First-principles data

OH⁻-induced splitting of Ge(SiH₃)(OH)₂-SiH₃ (SiGe model cluster) at its Ge–Si bond under aqueous conditions, associative attack at 1 molar etchant, with 2 more water molecules included explicitly | LC-ωPBE-D3(BJ)/SMD//B3LYP-D4 (remark: this method missed its lab check; ωB97M-V's barriers for Ge and SiGe are far above those from measured etch rates) | ΔG‡(25 °C, largest rise from reactants or any earlier minimum) 74.8 kJ mol⁻¹ | log10 of the Eyring rate constant per bond (s⁻¹) at 25 °C and 1 M etchant -0.3
the reaction CH3OH* → CH2OH* + H* on Ru(0001) precovered with 2.9 PF3 per nm², 1.02 nm² cell | harmonic transition-state theory on RPBE//rev-vdW-DF2 | log10(k_f/s⁻¹) at 200 °C 3.4 | log10(k_f/s⁻¹) at 300 °C 4.9 | log10(k_f/s⁻¹) at 400 °C 6.0 | common logarithm of the rate constant of the back reaction in s⁻¹ per site, at 300 °C and unit coverages 6.9